Zn3MgTe4 in P-4m2 | G₀W₀@r²SCAN (with r²SCAN's spin-orbit coupling added) | minimum vertical band gap from one-shot GW with spin-orbit coupling 2.57 eV | calculated energy of the minimum direct gap above E_g in G₀W₀ with SO coupling 0.00 eV